LAK on r²SCAN geometries run on amorphous InGaZnO4 of low density (5.24 g/cm³), O atom (bonded to 2 In and 2 Ga; to 1 In and 2 Ga without the defect; 2.61 Å from the defect) at interstitial H (charge -1; as H on metal; nearest metals Ga at 1.5 Å, Zn at 2.7 Å, Ga at 2.8 Å, Ga at 3.0 Å and In at 3.0 Å) (remark: such values missed their lab check; a learned potential made the glass; usually not the lowest form at this charge) finished: quadrupole coupling C_Q of ¹⁷O = -2.28 MHz